Q: What does r2SCAN give for the magnesium–nitrogen complex (MgAl–NO) in θ-Al2O3 (space group C2/m) (defect charge +1, O site with CN = 3, C1 point symmetry)?
A: The bond length N-O (at the defect) is 1.401 Å and the net spin moment is 1 μB.

Q: What does HSE06 at r2SCAN's lattice give for the nitrogen–strontium complex (NO–SrZr) in m-ZrO2 (defect charge -1, O site with CN = 3, C1 point symmetry)?
A: The bond length N-O (at the defect) is 1.490 Å.